We ran harmonic transition-state theory on rev-vdW-DF2 on Cl elimination from adsorbed SiH3Cl to adsorbed SiH3 on Si-terminated Mo3Si(110) already carrying 8.9 Cl/nm² (cell cross-section 1.35 nm^2) (remark: this method missed its lab check on clean surfaces' barriers; the saddle has no imaginary mode on a rigid slab; the layer rearranges into a higher form than its reference, and a lower one may exist; DFT didn't follow the whole path) and found that its log10 of the forward rate constant in s⁻¹ at 200 °C is -18.4, its log10 of the forward rate constant in s⁻¹ at 300 °C is -13.5, its log10 of the forward rate constant in s⁻¹ at 400 °C is -10.0 and its decadic logarithm of the reactive sticking coefficient at 300 °C in the absence of blocking by the layer is -26.5.
We ran rev-vdW-DF2 on the reaction Ni(iPr-dad)2* → Ni(CH3CH(CH3)NCHCHNC(CH3)CH3)(iPr-dad)* + H* on Ni/Si-terminated NiSi(010) (axes b < a < c) (iPr-dad: 1,4-diisopropyl-1,4-diazabutadiene) (remark: this method missed its lab check) and found that its activation energy (Ea) relative to the adsorbed reactant state is 1.14 eV and its energy of the activated complex relative to the reactant in the gas phase is -2.20 eV.